First-principles data

Formula; Space group; Method; Remark; Mixing energy relative to TiCu4 and TiAl4 in the I4/m structure [meV atom⁻¹]
TiAl2Cu2; R-3m; MACE-MPA-0 (machine-learned potential); doubtful: the cell and its end members may not have kept one structure; -13.53